hybrid DFT (HSE06) gives thallium neodymium thulium sulfide (Tl₄Nd₃TmS₈) [R3̄m] (remark: 4f levels left out) a calculated energy gap including spin-orbit interaction of 2.01 eV. r²SCAN+rVV10 predicts that CaEu₂Po₃ [P3̄m1] has a calculated energy gap including spin-orbit interaction of 0.00 eV.